First-principles data

* Ru2Al3 in No. 139: v2-sregTM electronic density of states near the Fermi level (within about 0.4 eV) 0.315 states/eV per atom
* Ti2PSe2 in No. 166: r2SCAN+D3(BJ) atomic volume 18.9 Å3/atom